We ran SevenNet-l3i5 (machine-learned potential) on Sr3InO (strontium indium oxide) in Pm-3m, #221 (biaxially strained by -2% in the (001) plane) and found that its volume per atom is 28 Å³ per atom.

We ran hybrid DFT (HSE06) on Ti2Pb in Cmcm (remark: doubtful: it relaxed to a cell whose proportions differ from the given one's by over 8%) and found that its E_f is -0.1 eV atom⁻¹.

We ran rSCAN on AuAlO2 (gold aluminum oxide) in P6_3/mmc, #194 (lattice parameters set to AuRhO2 values) and found that its theoretical E_gap is 1.1 eV.

When Ti5WC3N3 in P4mm, #99 (lattice parameters set to HfTi5C3N3 values) is calculated with DFT (LDA), the mean density of states in a window of roughly ±0.4 eV centred on E_F is 0.333 states/eV per atom.

When the Sc-Zr-Ni compound ScZrNi2 in Fm-3m, #225 is calculated with AM05, the volume per atom is 16 Å³ per atom.

When SrMg2InSn in I4mm is calculated with DFT (PBEsol), the bulk modulus K is 41 GPa.

We ran DFT (LDA) on CaAgZn2 in R3m and found that its volume per atom is 19 Å³ per atom.

We ran DFT (PBEsol) on LaFeSi3 in Fmm2 and found that its cell length b is 5.850 Å, its lattice constant c is 9.676 Å, its mass density is 5.597 g/cm3 and its average distance d_avg from La to the 17 nearest atoms is 3.177 Å.

We ran PBEsol+D3 on RbNaCdSe2 (rubidium sodium cadmium selenide) in I-4m2, #119 and found that its volume per atom is 28 Å³ per atom.

We ran DFT (PBEsol) on NaSrP (sodium strontium phosphide) in F-43m, #216 and found that its isotropic Poisson ratio (VRH) is 0.264, its isotropic aggregate V_P is 4.681 km/s, its polycrystalline shear wave velocity is 2.650 km/s and its Debye temperature (elastic) is 287.9 K.

When Ga2MgSiN4 in I-42m, #121 (biaxially strained by -1.5% in the (001) plane) is calculated with DFT (r2SCAN), the lattice constant a is 4.472 Å, the lattice constant c is 8.671 Å, the mass density is 4.747 g/cm3, the average nearest-neighbor distance ⟨d_NN⟩ is 1.836 Å, the shortest Si nearest-neighbour distance is 1.749 Å and the longest Si–X distance (X = first-shell neighbor) is 1.749 Å.

When CsLiSnBr2Cl4 in C2 is calculated with r²SCAN+D3(BJ), the volume per atom is 33 Å³ per atom.

When YAgSe2 (yttrium silver selenide) in P3m1, #156 is calculated with DFT (PBEsol), the lowest optical phonon frequency at Γ (imaginary shown as negative) is 63.69 cm⁻¹, the ⟨ε_∞⟩ is 8.642 and the orientationally averaged refractive index in the long-wavelength limit is 2.940.

We ran TM on ScSi2NbO8 in I-4m2, #119 and found that its direction-averaged hole mass m_h (harmonic mean) is 2.429 m0.

We ran DFT (PBEsol) on HfRhPtSi (hafnium rhodium platinum silicide) in I-4m2, #119 (lattice parameters set to HfRhPtAl values) and found that its mean density of states in a window of roughly ±0.2 eV centred on E_F is 0.943 states/eV per atom, its mean Fermi speed is 2.265 10⁵ m/s, its orientationally averaged unscreened plasma frequency is 3.609 eV, its directionally averaged resistivity–mean free path product is 10.33 10⁻¹⁶ Ω m² and its ρ_0λ along c is 10.79 10⁻¹⁶ Ω m².

When SnSi11 in Pmm2 is calculated with DFT (r2SCAN), the polycrystalline shear wave velocity is 4.766 km/s and the Debye temperature (elastic) is 567.5 K.